## alpha-quartz SiO2 [P3221], C on O's site next to interstitial F
PBE0 results
remark: C_O–F_i(-3) can rearrange into a lower defect; C_O–F_i(-3) may not be converged; C_O–F_i can rearrange into a lower defect; F_i can rearrange into a lower defect
binding energy (C_O⁻² + Fᵢ⁻¹ -> (C_O-Fᵢ)⁻³, positive = bound): -0.84 eV

## sapphire (alumina), substitutional B on the O site (B_O), in the growth that favours it most
r2SCAN with HSE06 band edges results
remark: further charges may be stable
defect formation energy E^f for a mid-gap Fermi level: 5.31 eV

## (011̄2) intermetallic CaAgAu₂Ga₂ surface [P3̄m1, #164], outermost layer Au, subsurface Ga
r2SCAN results
surface energy σ: 0.80 J/m²

## Cu2Al2Te3Se [C2], Cu vacancy
HSE06 results
acceptor ionization energy (-1/0): 0.06 eV
trap depth E_c − E_t (-1/0): 1.99 eV